Computed values

1. HgTe (P3221): r2SCAN + SOC (remark: The undoped crystal's own electrons and holes change the coefficient by 10 μV/K or more up to 10¹⁸ per cm³ at 600 K and up to 10¹⁹ at 900 K, and the second set's often at heavier doping and lower temperature too. Those values, of which some even have their sign reversed, hang on the gap, and on giving electrons and holes the same relaxation time. r2SCAN usually makes a gap too narrow. HSE06 gives these bands a gap of 0.89 eV) undoped a-axis Seebeck coefficient at 300 K -459 μV K⁻¹, intrinsic Seebeck coefficient along the c axis at 300 K -1037 μV K⁻¹